Computed values

HSE06 run on In3Al3Sb5As (space group P3m1) finished: calculated energy gap = 0.46 eV
optB86b-vdW run on orthorhombic B2Fe3Pt (space group No. 42), on the lattice of Fe3NiB2 finished: calculated energy gap = 0.00 eV